DFT results

* NiCoFe in I4mm: MEAM (force field) volume 11 Å³ per atom
* PdNiPt2Si2 in P-4m2, superlattice, 1/1 stacking: WC formation energy -0.6 eV per atom